DFT results

Crystal	Symmetry	Case	Method	κ_L along c at 500 K (r2SCAN+U, phonon BTE) [W/m-K]
CuRhO2	P63/mmc	temperature: 500	r²SCAN+U	40.04